First-principles data

Boltzmann equation in r2SCAN+rVV10 gives triclinic NbS₃ a coherence fraction κ_C/(κ_P + κ_C) at 300 K from r2SCAN BTE calculations of 1.39 %, a ratio of maximum to minimum directional lattice thermal conductivity at 300 K from the Boltzmann transport equation with the r2SCAN functional of 13.04, a lowest directional κ_L at 300 K (r2SCAN+vdW) of 1.63 W/(m·K), an average frequency-normalised phonon broadening at 300 K from r2SCAN including dispersion interactions of 0.8 % and a BTE-calculated mean phonon thermal conductivity κ_ph at 300 K using the r²SCAN functional of 12.56 W/(m·K).

DFT-LDA gives YTiGe (I4/mmm) a formation energy of -0.7 eV/atom.